- Fe solute atom at the [001] symmetric tilt Σ5 (210) grain boundary in face-centred cubic Cu, most stable site, one solute atom per 0.86 nm²: DFT-r2SCAN distance between the iron solute and its closest copper neighbor 2.60 Å, net atomic charge of the Fe solute (Bader) 0.48 e, Hirshfeld spin moment of the Fe solute 3.10 Bohr magnetons, Voronoi volume of the Fe solute 13.5 Å3